DFT results

rev-vdW-DF2 predicts that MoW2Se6 [P-6m2] (-1.5% (0001) biaxial strain) (remark: doubtful) has a hole conductivity effective mass (directional harmonic mean) of 0.646 m0.
r2SCAN meta-GGA gives AlInTe2 [Cm] (remark: doubtful) a hole conductivity effective mass (directional harmonic mean) of 0.526 m0.
DFT (PBEsol) gives AgCa2AlTe4 [I-42m] a hole conductivity effective mass (directional harmonic mean) of 2.286 m0.
DFT (PBEsol) gives ZnHgMgTe3 [Imm2] (sheared by +1.8% between the [010] and [001] axes) a hole conductivity effective mass (directional harmonic mean) of 0.179 m0, an energy relative to the unstrained structure of 0.649 meV atom⁻¹ and a shearing stress (τ) of 0.363 GPa.
r2SCAN meta-GGA gives α-SnS (+1.6% biaxial (001) strain at constant perpendicular cell length) a hole conductivity effective mass (directional harmonic mean) of 0.644 m0, an energy relative to the unstrained structure of 2.452 meV atom⁻¹ and a half-trace of the in-plane stress tensor (compression negative) of 0.963 GPa. When unstrained SnS (orthorhombic, Pnma) is measured, the hole mass is 0.95 m_e (density-of-states).
DFT (PBEsol) predicts that BiHgBaNa [F-43m] (remark: doubtful) has a hole conductivity effective mass (directional harmonic mean) of 0.180 m0.
vdW-DF-C09 predicts that C15H15N3O2 [P-1] has a hole conductivity effective mass (directional harmonic mean) of 3.061 m0.
SCAN predicts that WMnO4 [P2/c] has a hole conductivity effective mass (directional harmonic mean) of 0.997 m0 and a largest atomic spin magnetic moment of 4.473 Bohr magnetons. In experiments on it, the ordered moment is 4.42 μB (for Mn).
PBEsol+D3(BJ) predicts that BAl4P4As [I-4] has a hole conductivity effective mass (directional harmonic mean) of 0.322 m0.
HSE06 hybrid DFT gives BaMoO4 [I41/a] (at 16 GPa) (remark: doubtful) a hole conductivity effective mass (directional harmonic mean) of 2.331 m0.
LMBJ predicts that Na2BaGeSSe3 [Cm] (+1% (001) biaxial strain) has a hole conductivity effective mass (directional harmonic mean) of 1.339 m0.
r²SCAN+SOC gives AgNaI6 [P-1] (remark: doubtful) a hole conductivity effective mass (directional harmonic mean) of 0.558 m0.